DFT results

PET-OMAD-S (machine-learned potential) predicts that TaAs2 [C2/m] (-1.5% uniaxial strain parallel to [010]) has a strain energy of 1.799 meV per atom and a uniaxial tensile stress (negative in compression) of -2.196 GPa. OFR2 gives C3H3BrO2 [Cmc2_1] (under 4 GPa) a harmonic mean of the directional hole effective masses of 3.048 m_e and a median of the energy distribution of optical transitions of 8.128 eV. LDA predicts that Ni4PtFeMn4 [P4/m] has an average volume per atom of 11.6 Å^3/atom. HSE gives SnAl2Rh2 [P-3m1] (using the Rh2In2Sn cell parameters) a calculated electronic band gap of 0.00 eV. r²SCAN-L predicts that Pd3PtNb2 [Pmm2] (+1.5% (100) biaxial strain, out-of-plane dimension fixed) has a mean density of states in a window of roughly ±0.2 eV centred on EF of 0.641 states/eV per atom. PBEsol+SOC predicts that Pt3Fe [I4/mmm] has a calculated electronic band gap of 0.00 eV. MACE-MPA-0 (machine-learned potential) gives PbSnBeMgAs4 [P1] a GH of 19.77 GPa, a Hill-averaged Young's modulus of 53.04 GPa, a highest Γ-point phonon frequency of the simulation cell of 497.8 1/cm, an energy relative to the I-4 ordering of -7.884 meV per atom, a νH of 0.342 and a polycrystalline longitudinal sound velocity of 3.951 km/s. HSE gives Ga2Ru3Mo3 [R3m] (ε_biax = +2% in the (0001) plane) a calculated electronic band gap of 0.00 eV. HSE gives NiGeO3 [R-3] (R-3 chemical order, 25% hetero-pairs) a maximum atom-resolved spin moment of 1.746 μB. BEEF-vdW predicts that Fe3Ta2La [P4/mmm] (↑↓↑↓ spin stacking of (110) planes) has a total magnetic moment per atom of 0.00 μB/atom. SCAN gives Fe5Ge [P-3m1] a calculated electronic band gap of 0.00 eV. r²SCAN gives Mg3Ir4Si [I4/mmm] (using the Ir4Zn3Si cell parameters) a mean density of states in a window of roughly ±0.2 eV centred on EF of 0.264 states/eV per atom, a GH of 128.7 GPa, a Hill-averaged Young's modulus of 328.3 GPa, an elastic tensor component C11 of 431.0 GPa, an elastic tensor component C12 of 153.7 GPa and an elastic tensor component C13 of 162.6 GPa.